{"formula": "bare germanium (001) wafer surface, 2×1 reconstructed", "case": "reaction SiH3CH3(g) → SiH2CH3* + H* (dissociative adsorption; SiH2CH3 goes to the Ge atom and H to the B atom) at the two atoms of one dimer (bare Ge and bare B), 2.56 nm² cell", "xc": "RPBE//r²SCAN+rVV10", "remark": "r2SCAN+rVV10 missed its lab check on barriers; a barrierless path may exist; a higher saddle may lie on the way; a lower path may exist; the saddle covers only a later part of the step; the saddle may be that of another motion", "activation barrier (from the start of the path) [eV]": 0.09, "transition-state energy (relative to the separated reactants) [eV]": 0.07, "reverse barrier [eV]": 1.15}
{"formula": "CH3CH(CH3)CH(CH3)CH3(a) → CH3CH(CH3)C(CH3)CH3(a) + H(a) on the Ru(0001) facet", "xc": "harmonic transition-state theory on rev-vdW-DF2", "remark": "this method missed its lab check on barriers", "log10 of the forward rate constant in s⁻¹ (200 °C)": 4.7, "log10 of the forward rate constant in s⁻¹ (300 °C)": 6.0, "log10 of the forward rate constant in s⁻¹ (400 °C)": 7.0, "log10 of the backward rate constant in s⁻¹ (300 °C, per site at unit coverages)": 6.9, "log10 of the reaction probability per collision from the gas (300 °C)": -3.9}
{"formula": "cubic Ge", "sg": "Fd-3m", "case": "hexagonal stacking inclusion, four layers thick, on (111), both faces together, repeated every 53 Å", "xc": "r²SCAN", "remark": "not checked against measurements", "calculated band gap without the fault [eV]": 0.355}
{"formula": "interstitial O at the coincidence interface of Al3Sc(111) with N-terminated TiN(111)", "case": "one solute atom per 0.87 nm², matched at 1:4 surface cells, rotated by 0°, TiN strained by -3.4% and -3.4%", "xc": "GGA-PBEsol", "remark": "the same calculation in r2SCAN missed its lab check; an idealized interface, with no sites tried inside the TiN; the fracture surfaces are metastable; the conductor would break within itself first", "Rice-Wang change in the work of separation per solute atom (negative if embrittling) (solute on the TiN fracture surface) [eV]": 3.89}
{"formula": "CH4-adsorbed hydroxylated α-Al2O3 (0001) surface, 15.3 bridging OH groups/nm²", "case": "coverage 0.73 per nm², intact", "xc": "r²SCAN+rVV10", "net Bader charge on the adsorbate [e]": 0.00, "vacuum level shift on adsorption [eV]": 0.02}
{"formula": "low-density non-crystalline InGaZnO4 (mass density 5.24 g/cm³)", "case": "Ga atom (bonded to 4 O; 3.39 Å from the defect) at an O vacancy (charge +2; the missing O was bonded to 2 In and 2 Zn; nearest metals In at 2.0 Å, Zn at 2.2 Å, Zn at 2.3 Å, Ga at 3.4 Å and Ga at 3.8 Å)", "xc": "LAK on r²SCAN geometries", "remark": "such values missed their lab check; a learned potential made the glass; includes a lasting rearrangement of the glass", "quadrupole coupling C_Q of ⁷¹Ga [MHz]": 25.3}
{"formula": "amorphous Ta2O5 with 4.7 OH per 100 Å² of surface", "case": "reaction RuCpEt(CO)2 → Ru(C5H5)Et(CO)* + CO (RuCpEt(CO)2 = dicarbonyl(cyclopentadienyl)(ethyl)ruthenium), 1.27 nm² cell, gas at 10 Pa", "xc": "transition-state theory on HSE06-D3(BJ)//r²SCAN+rVV10", "remark": "r2SCAN+rVV10 missed its lab check on sticking probabilities; one patch of a glass that a learned potential made; the saddle may be that of another motion; the slab has a lower form; with estimated vibrations", "log10 of the rate constant of the reaction from the adsorbed state in s⁻¹ (250 °C)": -7.9}
{"formula": "amorphous Si3N4, surface groups: 4.3 NH2/nm² + 4.3 NH/nm²", "case": "reaction Ru(PhEt)(Et-chd) → Ru(PhEt)* + Et-chd (Ru(PhEt)(Et-chd) = (1-ethyl-1,4-cyclohexadiene)(ethylbenzene)ruthenium) at a full inhibitor layer of acetylacetone (enol) (bound by Hacac + NH2* → C5H7O2* + NH3; 3.4 per nm²), 1.16 nm² cell", "xc": "r²SCAN+rVV10", "remark": "not checked against measurements; from a constrained structure, not a true saddle; its edge-sharing tetrahedra may be unusually reactive; one patch of a glass that a learned potential made; the slab has a lower form", "transition-state energy (relative to the separated reactants) [eV]": 4.75, "shift of the transition-state energy by the inhibitor (inhibited less uninhibited surface, each at its best site) [eV]": 3.67}
{"formula": "bare Si(100), with buckled dimers (p(2×2)) versus amorphous SiO2 with 4.1 OH per nm²", "case": "initial uptake of methylsilane with no inhibitor, precursor at 10 Pa", "xc": "transition-state theory on rev-vdW-DF2//r²SCAN+rVV10 (no better than guessing on published processes)", "remark": "this method missed its lab check on sticking probabilities; first steps on ideal surfaces, not a film's selectivity; one patch of a glass that a learned potential made; the limits are for a further step that takes 1 s or no time; the slab has a lower form; this approach missed its lab check on selectivity; uptake on bare Si may be too low", "lower limit of log10 of the uptake rate on bare Si over that on SiO2 (600 °C)": 5.4, "upper limit of log10 of the uptake rate on bare Si over that on SiO2 (600 °C)": 7.1}
{"formula": "solid Sc(C5HMe4)2(BH4) (C5HMe4 has SMILES Cc1c(C)c(C)[cH-]c1C)", "case": "molecular crystal, space group P21/c, 4 formula units per primitive cell", "xc": "rev-vdW-DF2", "density [g/cm³]": 1.184, "lattice constant along the unique axis [Å]": 11.112}
{"formula": "a free-standing (110) film of 8 cation layers cut from monoclinic (P21/c) Hf0.5Zr0.5O2", "case": "Hf and Zr in alternate planes, at -3% biaxial strain, bare", "xc": "HSE06 on r²SCAN+rVV10 geometries", "remark": "this method missed its lab check; the k-mesh can miss a band edge", "ionisation energy (from the bulk band edge, face with the higher vacuum level) [eV]": 7.06, "ionisation energy (from the bulk band edge, face with the lower vacuum level) [eV]": 7.02}
{"formula": "product adduct of the vapor-phase abstraction step WF6 + SiH3 → WF5 + SiH3F", "case": "doublet", "xc": "PW6B95-D3(BJ)//ωB97X-D3(BJ)", "remark": "not checked against measurements; strong spin-orbit coupling is left out", "enthalpy at 298 K relative to the separated reactants [kJ/mol]": -182.8}
{"formula": "non-crystalline In-Ga oxide of metal composition In:Ga = 1:1", "case": "O atom (bonded to 2 In and 1 Ga; 2.81 Å from the defect) at interstitial H (charge -1; as H on metal; nearest metals Ga at 1.6 Å, In at 1.8 Å, Ga at 3.3 Å, In at 3.3 Å and In at 3.5 Å)", "xc": "r²SCAN", "remark": "such values missed their lab check; a learned potential made the glass; usually not the lowest form at this charge; includes a lasting rearrangement of the glass", "quadrupole coupling C_Q of ¹⁷O [MHz]": 4.54, "field-gradient asymmetry η": 0.21}
{"formula": "a-SiO2 functionalized with OH at 4.1 groups/nm²", "case": "C atom (in C2F3O2; bonded to 3 F and C) of the adsorbed product of the step OH* + CF3COOH → O2CCF3* + H2O, coverage 0.69 per nm²", "xc": "r²SCAN ΔSCF on r²SCAN+rVV10 geometries", "remark": "its lab check passed, but had no case like this; one small patch, and a learned potential made the glass; the surface is metastable, as it has a lower form; the product may have lower forms", "core-level C 1s binding energy (from the vacuum level of the adsorbate-free surface, calibrated to one measured line) [eV]": 298.49}
{"formula": "gaseous CoH2Cl", "case": "name: chlorodihydridocobalt", "xc": "r²SCAN-D4//ωB97X-D3(BJ)", "remark": "a ground state's spin is unsure; a species has a lower, rearranged form", "electronic energy of the quintet relative to the singlet [eV]": 0.10}
{"formula": "gaseous Fe(allyl)2⁺", "case": "rearranged, cation of: bis(allyl)iron", "xc": "ωB97M-V//ωB97X-D3(BJ)", "ground-state spin multiplicity": 4}
{"formula": "gas-phase reaction GaMe2(OiPr) + HF → GaMe2F + iPrOH", "xc": "CCSD(T)//PBE0-D3(BJ)", "remark": "not checked against measurements", "reaction enthalpy at 298 K [kJ/mol]": -28.6}
{"formula": "gaseous hexafluoroacetylacetone (enol) (Hhfac)", "case": "O atom (bonded to H and C; donating an H bond to O), isolated molecule", "xc": "RPBE ΔSCF on r²SCAN+rVV10 geometries", "core-level O 1s binding energy (from the vacuum level, calibrated to one measured line) [eV]": 540.22, "core-level O 1s binding-energy shift (relative to O bonded to 2 H in gaseous H2O) [eV]": 0.32}
{"formula": "amorphous InGaZnO_x (In/Ga/Zn molar ratio 1/3/2)", "case": "O atom (bonded to 2 Ga and 1 Zn; 3.81 Å from the defect) at an O vacancy holding one H (charge -1; as H on metal; the missing O was bonded to 2 In and 1 Ga; nearest metals Ga at 1.8 Å, In at 1.8 Å, In at 2.0 Å, Ga at 3.2 Å and Ga at 3.2 Å)", "xc": "r²SCAN", "remark": "such values missed their lab check; a learned potential made the glass; it may ionize in a larger cell; metals trap two of the electrons, and in HSE06 such forms are almost never as stable as charge +1", "quadrupole coupling C_Q of ¹⁷O [MHz]": 5.29, "field-gradient asymmetry η": 0.56}
{"formula": "amorphous InGaZnO_x (In/Ga/Zn molar ratio 4/2/3)", "case": "O atom (bonded to 1 In and 3 Zn; 2.89 Å from the defect) at an O vacancy holding two H (charge +2; as one H on metal and a hydroxyl; the missing O was bonded to 3 In and 1 Zn; nearest metals In at 2.0 Å, Zn at 2.1 Å, In at 2.3 Å, In at 2.7 Å and Ga at 3.1 Å)", "xc": "LAK on r²SCAN geometries", "remark": "such values missed their lab check; a learned potential made the glass", "quadrupole coupling C_Q of ¹⁷O [MHz]": 2.15}
{"formula": "gas-phase ion-pair formation e⁻ + HfCp2Br2 → HfCpBr2⁺ + Cp⁻ + e⁻", "xc": "B2GP-PLYP-D3(BJ)//ωB97X-D3(BJ)", "remark": "not checked against measurements", "thermochemical threshold energy at 0 K [eV]": 9.01}
{"formula": "reaction chain-C6* → CCCCC* + C* on Al/Rh-terminated RhAl(110)", "case": "chain-C6: a chain of bare carbon atoms", "xc": "rev-vdW-DF2", "remark": "not checked against measurements", "reaction energy (each species adsorbed separately) [eV]": 1.27}
{"formula": "monoclinic ZrO2", "sg": "P21/c", "case": "nitrogen in an interstitial position, charge +2, spin 1/2, about C1 symmetry, nucleus: Zr with 7 O at 2.02 to 2.26 Å and 1 N at 2.61 Å, 2.61 Å from the atom with the most spin", "xc": "HSE", "remark": "the isotropic part lacks core polarization", "axial ⁹¹Zr hyperfine coupling b (A∥ = a + 2b) [MHz]": -0.97}
{"formula": "B2 OsSi", "case": "r2SCAN structure", "xc": "r²SCAN+SOC", "ballistic conductance per area (across the (001) plane) [×10¹⁵ S/m²]": 0.349, "ballistic conductance per area (across the (110) plane) [×10¹⁵ S/m²]": 0.333, "ballistic conductance per area (across the (111) plane) [×10¹⁵ S/m²]": 0.332}
{"formula": "amorphous Si28B6P4O75 (BPSG, 3 B : 2 P : 14 Si)", "case": "reaction P-O + H2O → P-OH + H-O of one molecule with one P-O bond, mean over 3 typical bonds", "xc": "r²SCAN on r²SCAN+rVV10 geometries", "remark": "barely checked against measurements; the glass is a bond-switching model; probably about 0.2 eV too low, to judge by coupled cluster on molecules; the H passes by way of another atom; at some sites a higher saddle may lie on the way", "transition-state energy (relative to the free gas and the empty glass) [eV]": 1.37}
{"formula": "Ti–Os pair (neutral atoms, isolated)", "case": "lowest electronic state found, relative to the separate atoms", "xc": "scalar-relativistic ωB97M-V", "remark": "not checked against measurements", "interaction energy (0.3 Å apart) [eV]": 9368.6, "interaction energy (0.35 Å apart) [eV]": 6261.1, "interaction energy (0.4 Å apart) [eV]": 4279.6, "interaction energy (0.45 Å apart) [eV]": 2994.4, "interaction energy (0.5 Å apart) [eV]": 2150.8, "interaction energy (0.6 Å apart) [eV]": 1179.0}
{"formula": "fluorine substituting for oxygen in amorphous indium zinc oxide with In:Zn = 1:5", "case": "at an O site originally bonded to Zn at 1.94 Å, Zn at 1.94 Å, Zn at 2.03 Å, Zn at 2.14 Å, Fermi level at the conduction band minimum, against ½F2 and ½O2", "xc": "HISS", "remark": "a learned potential made the glass; not checked against measurements; one site in one model", "formation energy (charge +1) [eV]": -1.34, "formation energy (charge -1) [eV]": -0.47}
{"formula": "CoCl2 (10-14)", "case": "reaction Co* + 2 Cl* + pyridine(g) → Co vacancy + CoCl2(py)(g) (py = pyridine) at a top Co atom (originally bonded to 5 Cl), 1.49 nm² cell", "xc": "r²SCAN+rVV10", "remark": "not checked against measurements", "overall reaction energy per atom removed [eV]": 1.43}
{"formula": "gaseous Ta(SiH3)F3", "case": "name: trifluoro(silyl)tantalum", "xc": "ωB97M-V//ωB97X-D3(BJ)", "remark": "not checked against measurements", "adiabatic ionization energy [eV]": 7.26}
{"formula": "zinc oxide ZnO", "case": "manganese dopant on a zinc site, charge +1, spin 2, about Cs symmetry, nucleus: Zn with 4 O at 1.95 to 2.00 Å, 3.32 Å from the atom with the most spin, mean of 2 alike", "xc": "PBEsol on HSE06 geometries", "quadrupole coupling eQVzz/h of ⁶⁷Zn [MHz]": 10.7, "net spin on the atom (in its Voronoi cell) [electrons]": 0.011}
{"formula": "one Rh atom on free-standing monolayer 1H-TaS2 with O in place of one S of the upper face", "xc": "rev-vdW-DF2", "remark": "not checked against measurements", "barrier to pass through the sheet from its deepest site [eV]": 3.24}
{"formula": "monoclinic (P21/c) Hf0.5Zr0.5O2 with Ba on 3.12% of the cation sites and compensating vacancies on 1.56% of the O sites", "case": "clamped to the polar phase's (111) plane at +1% biaxial strain, in its own lowest orientation, one quasi-random Zr16Hf15BaO63 cell", "xc": "r²SCAN+rVV10", "mean Bader charge of Ba [e]": 1.52, "mean Bader charge of Hf [e]": 2.71, "mean Bader charge of Zr [e]": 2.67, "mean Bader charge of O [e]": -1.35}